Task: estimate the r²SCAN result for a neutral Nb-on-Mo antisite in NbMoC2 (space group P-3m1) (36-atom cell).
Answer: density of states within about 0.4 eV of the Fermi level 0.559 states/eV per atom

Task: estimate the DFT-LDA result for monoclinic hafnium trialuminide (space group C2/m).
Answer: density of states within about 0.4 eV of the Fermi level 0.271 states/eV per atom

Q: What does r²SCAN give for β1-NiZn (space group P4/mmm)?
A: The density of states within about 0.4 eV of the Fermi level is 0.335 states/eV per atom.

Q: What does GGA-PBEsol give for a neutral tin vacancy (site 3 of 3) in trigonal SnGe (space group P3m1) (24-atom simulation cell) (remark: doubtful)?
A: The density of states within about 0.4 eV of the Fermi level is 0.330 states/eV per atom.

Task: estimate the GGA-PBE result for Sb substituting for Ta (site 1 of 2) in TaSiC2 (space group P3m1) (1 in 8).
Answer: density of states within about 0.4 eV of the Fermi level 0.309 states/eV per atom

Task: estimate the revPBE+D3(BJ) result for triclinic B4N2AsP (space group P1).
Answer: density of states within about 0.4 eV of the Fermi level 0.125 states/eV per atom

Task: estimate the r²SCAN result for RuIr2Si6 (space group P-3m1).
Answer: density of states within about 0.4 eV of the Fermi level 0.419 states/eV per atom

Q: What does AM05 give for a zirconium dopant on an yttrium site in trigonal MgYAg (space group P31m) (1 out of 9)?
A: The density of states within about 0.4 eV of the Fermi level is 0.871 states/eV per atom.

Task: estimate the GFN1-xTB (tight binding) result for trigonal CSi3 (space group P3m1).
Answer: density of states within about 0.4 eV of the Fermi level 0.113 states/eV per atom

Q: What does r²SCAN+rVV10 give for Ti2CS (space group P63/mmc)?
A: The density of states within about 0.4 eV of the Fermi level is 0.305 states/eV per atom.

Task: estimate the GGA-PBEsol result for tetragonal CoNiSi4 (space group P4/mmm).
Answer: density of states within about 0.4 eV of the Fermi level 0.189 states/eV per atom

Task: estimate the r²SCAN result for Zn substituting for Al (site 1 of 2) in NbNiAl2 (space group I-4m2) (1 in 18).
Answer: density of states within about 0.4 eV of the Fermi level 0.769 states/eV per atom